Calculated properties

* InN3ScY (P3m1), V_In[0] (site 2 of 2), vs. pure elements, 36 atoms/cell: r²SCAN+rVV10 formation energy 5.96 eV
* NTi (I4/mmm), V_Ti[0], (001) biaxial strain ε = -4.5%, 32-atom cell, N-rich limit: DFT (PBEsol) (remark: doubtful: it includes the strain energy of another functional's geometry) formation energy -0.72 eV
* 6H-SZn, V_S[0] (site 1 of 3), 36-atom simulation cell, Zn-rich chemical potentials: DFT (PBEsol) formation energy 2.03 eV
* TiTaAl4 (Amm2), neutral Ti vacancy, 36-atom cell, from the pure elements: PET-MAD-S 1.6 (machine-learned potential) formation energy 2.14 eV